{"formula": "orthorhombic Rb2CrAs2", "sg": "No. 72", "xc": "r2SCAN+rVV10", "mean Bader basin volume (Rb) [Å³]": 30.7, "mean Bader basin volume (Cr) [Å³]": 13.7, "mean Bader basin volume (As) [Å³]": 42.8}
{"formula": "rhombohedral C6H18B3Cl6N3Si3", "sg": "No. 161", "xc": "r2SCAN+rVV10", "mean Bader basin volume (N) [Å³]": 18.7, "mean Bader basin volume (H) [Å³]": 6.4, "mean Bader basin volume (Si) [Å³]": 4.6, "mean Bader basin volume (B) [Å³]": 2.4, "mean Bader basin volume (C) [Å³]": 14.7, "mean Bader basin volume (Cl) [Å³]": 33.4}
{"formula": "triclinic V13Fe2", "sg": "No. 2", "xc": "r2SCAN meta-GGA", "mean Bader basin volume (V) [Å³]": 12.4, "mean Bader basin volume (Fe) [Å³]": 15.6}
{"formula": "cubic CoSeS", "sg": "No. 198", "xc": "r2SCAN meta-GGA", "mean Bader basin volume (Co) [Å³]": 10.4, "mean Bader basin volume (Se) [Å³]": 18.7, "mean Bader basin volume (S) [Å³]": 17.4}
{"formula": "hexagonal CrCo7", "sg": "No. 187", "xc": "r2SCAN meta-GGA", "mean Bader basin volume (Cr) [Å³]": 9.8, "mean Bader basin volume (Co) [Å³]": 11.0}
{"formula": "monoclinic CsAuI2Br2", "sg": "No. 14", "xc": "r2SCAN+rVV10", "mean Bader basin volume (Cs) [Å³]": 38.1, "mean Bader basin volume (Au) [Å³]": 24.0, "mean Bader basin volume (I) [Å³]": 45.3, "mean Bader basin volume (Br) [Å³]": 36.8}
{"formula": "monoclinic PdSc6Se3S2", "sg": "No. 12", "xc": "r2SCAN meta-GGA", "mean Bader basin volume (Pd) [Å³]": 29.4, "mean Bader basin volume (Sc) [Å³]": 11.2, "mean Bader basin volume (Se) [Å³]": 28.9, "mean Bader basin volume (S) [Å³]": 25.3}
{"formula": "tetragonal Sc2Ni2Pd", "sg": "No. 127", "xc": "r2SCAN meta-GGA", "mean Bader basin volume (Sc) [Å³]": 10.6, "mean Bader basin volume (Ni) [Å³]": 17.2, "mean Bader basin volume (Pd) [Å³]": 22.5}
{"formula": "C14H11AgN6O3", "sg": "P-1", "xc": "r2SCAN+rVV10", "mean Bader basin volume (Ag) [Å³]": 20.9, "mean Bader basin volume (C) [Å³]": 9.7, "mean Bader basin volume (O) [Å³]": 15.8, "mean Bader basin volume (N) [Å³]": 12.5, "mean Bader basin volume (H) [Å³]": 5.3}
{"formula": "trigonal Na3BrCl2", "sg": "No. 164", "xc": "r2SCAN meta-GGA", "mean Bader basin volume (Na) [Å³]": 9.3, "mean Bader basin volume (Br) [Å³]": 40.7, "mean Bader basin volume (Cl) [Å³]": 36.0}
{"formula": "tetragonal Ca2Ni4PtAs3", "sg": "No. 115", "xc": "r2SCAN meta-GGA", "mean Bader basin volume (Ca) [Å³]": 12.8, "mean Bader basin volume (Ni) [Å³]": 13.6, "mean Bader basin volume (Pt) [Å³]": 21.3, "mean Bader basin volume (As) [Å³]": 20.1}
{"formula": "KBa2Cr2F11", "sg": "I4/mmm", "xc": "r2SCAN+U", "mean Bader basin volume (K) [Å³]": 22.9, "mean Bader basin volume (Ba) [Å³]": 22.4, "mean Bader basin volume (Cr) [Å³]": 7.4, "mean Bader basin volume (F) [Å³]": 15.0}
{"formula": "AuSn3Te4", "sg": "R3m", "xc": "r2SCAN+rVV10", "mean Bader basin volume (Au) [Å³]": 28.3, "mean Bader basin volume (Sn) [Å³]": 25.3, "mean Bader basin volume (Te) [Å³]": 35.9}
{"formula": "C9H6Br3N", "sg": "P-1", "xc": "r2SCAN+rVV10", "mean Bader basin volume (C) [Å³]": 9.7, "mean Bader basin volume (H) [Å³]": 6.5, "mean Bader basin volume (N) [Å³]": 11.0, "mean Bader basin volume (Br) [Å³]": 34.7}
{"formula": "Fr2SiCl6", "sg": "Fm-3m", "xc": "r2SCAN+rVV10", "mean Bader basin volume (Fr) [Å³]": 39.4, "mean Bader basin volume (Si) [Å³]": 4.4, "mean Bader basin volume (Cl) [Å³]": 30.4}
{"formula": "Sb4S5Cl2", "sg": "Pnma", "xc": "r2SCAN+rVV10", "mean Bader basin volume (Sb) [Å³]": 23.8, "mean Bader basin volume (S) [Å³]": 27.2, "mean Bader basin volume (Cl) [Å³]": 26.8}